Simulation summary

Crystal	Space group	Case	Method	Result
ordered Rb0.2Li0.8F	I41/amd	compare: mixture	DFT-PBEsol	volume V from the PBE functional revised for solids (PBEsol) 10.98 A^3/atom; E_form at the PBEsol level -2.855 eV per atom
Na3Co5F16	P-1	-	r2SCAN+U	maximum local magnetic moment 3.07 Bohr magnetons; saturation magnetization 0.48 T; E(lowest non-FM order) − E(FM) -16.1 meV per magnetic atom